| compound | space group | case | method | remark | ΔH$_f$ [eV per atom] |
|---|---|---|---|---|---|
| C4 Hf1 Mo1 Ti2 | C2/m, no. 12 | - | DFT-HSE06 | - | -0.75 |
| Au2 Gd2 In1 | P4/mbm, no. 127 | - | PET-OMat-S (machine-learned potential) | - | -0.80 |
| C5 Mo1 Si2 Ta2 | P3m1, no. 156 | P3m1 configuration, 21% heteroatomic pairs | DFT-PBEsol | - | 0.14 |
| C1 N3 Nb4 | Cmmm, no. 65 | - | DFT-HSE06 | doubtful: it includes the strain energy of another functional's geometry | -1.03 |
| URhGa5 | P4/mmm | - | PET-OMat-S (machine-learned potential) | - | -0.44 |
| ordered Sc$_2$In$_{0.5}$Ga$_{0.5}$C | R-3m, no. 166 | - | DFT-PBEsol | - | -0.59 |
| BaMg2As2O8 | R-3 | - | WC | doubtful: it includes the strain energy of another functional's geometry | -2.14 |
| Ge4 Hf1 Pt6 | P-6m2, no. 187 | - | vdW-DF2 | - | -0.36 |
| In3 Ni3 Ru1 Ti1 | Amm2, no. 38 | - | DFT-HSE06 | doubtful: it includes the strain energy of another functional's geometry | -0.28 |
| Al1 C1 N2 Ti4 | P-6m2, no. 187 | - | SCAN | doubtful: it includes the strain energy of another functional's geometry | -1.32 |
| Cu2 Pt2 Zn1 | R-3m, no. 166 | - | DFT-HSE06 | - | -0.15 |
| Cd2 Hg4 S3 Se3 | Cm, no. 8 | - | N12 | - | -0.26 |